{"compound": "CdI2-type silicon(IV) sulfide", "system": "+1.5% uniaxial strain along [11-20]", "method": "B3LYP", "calculated minimum direct energy gap [eV]": 3.386}
{"compound": "Be2SSe4Zn3", "space_group": "R3m, No. 160", "system": "at 6 GPa", "method": "HSE", "calculated minimum direct energy gap [eV]": 3.256}
{"compound": "BF4H3O", "space_group": "P-1, No. 2", "system": "at 4.5 GPa", "method": "DD-r2SCANH", "calculated minimum direct energy gap [eV]": 15.04}
{"compound": "CdCsNaS2", "space_group": "I-4m2, No. 119", "method": "HSE", "calculated minimum direct energy gap [eV]": 2.786}